| compound | case | method | remark | IE from the bulk valence band edge (two-face mean) [eV] |
|---|---|---|---|---|
| a free-standing (100) film of 6 cation layers cut from antipolar orthorhombic (Pbca) Hf0.5Zr0.5O2 | indexed on a 10.0 × 5.2 × 5.1 Å cell, Hf and Zr in alternate planes, with 2 NH3 taken up on each face per 27 Å² cell | r2SCAN+rVV10 | the same calculation in HSE06 missed its lab check; sensitive to the arrangement of H; the k-mesh can miss a band edge | 4.63 |